Computed values

Compound & Symmetry & Case & Theory & Remark & Result \\
\hline
AuAl$_{2}$ & Fm$\bar{3}$m & free-standing (100) nanofilm (thickness 0.8 nm), atomic layers: 5, termination: Al on both faces & RPBE on rescaled r²SCAN geometries & not checked against measurements & energy per atom relative to the bulk crystal at 0 K (excess atoms referenced to Al metal) 0.407 eV/atom; 0 K surface excess energy per nominal area with a metallic Al reservoir for off-stoichiometric atoms 1.41 J/m^2 \\
HfSi$_{2}$ & Cmcm & free-standing (001) nanofilm (thickness 0.73 nm), thickness of 4 atomic planes & PBEsol on rescaled r²SCAN geometries & not checked against measurements & energy per atom relative to the bulk crystal at 0 K 0.479 eV/atom; excess energy per unit nominal surface area at 0 K 1.75 J/m^2 \\
TaC & Fm$\bar{3}$m & free-standing (100) nanofilm (thickness 1.12 nm), thickness of 5 atomic planes & PBEsol on rescaled r²SCAN geometries & not checked against measurements & energy per atom relative to the bulk crystal at 0 K 0.225 eV/atom; excess energy per unit nominal surface area at 0 K 1.83 J/m^2 \\